crystal & symmetry & system & theory & remark & result \\
\hline
cubic MnFeZn$_{2}$ & Fm$\bar{3}$m, no. 225 & - & r2SCAN & without LO-TO splitting & maximum zone-center phonon frequency (no LO-TO splitting) 236 1/cm \\
orthorhombic W$_{2}$NbC$_{2}$Si & Amm2, no. 38 & - & PBEsol & - & V/N 12.4 Å³ per atom \\
VNi3 & Fmmm & - & WC & - & density of states within about 0.4 eV of the Fermi energy 0.831 states/eV per atom \\
cubic Li$_{3}$Tl & Fm$\bar{3}$m, no. 225 & biaxially strained by -0.5% in the (111) plane & PBEsol & - & density of states within about 0.2 eV of the Fermi energy 0.381 states/eV per atom; average band velocity magnitude at E$_{F}$ 8.632 10⁵ m/s; strain energy 0.159 meV atom⁻¹; mean in-plane stress σ$_{∥}$ (positive = tensile) -0.327 GPa \\
hexagonal LiRh$_{6}$Si$_{4}$ & P$\bar{6}$m2, no. 187 & - & BLYP & - & calculated band gap 0.00 eV \\
CsNaHgSe2 & I-4m2 & - & PBEsol & - & Θ$_{D}$ (elastic) 155.0 K \\
orthorhombic Ga$_{2}$STe$_{2}$ & Imm2, no. 44 & - & WC & - & calculated band gap 1.32 eV \\
monoclinic InMoO$_{4}$F & C2/m, no. 12 & at 3 gigapascals & PET-OMAD-S (machine-learned potential) & - & V/N 14.8 Å³ per atom \\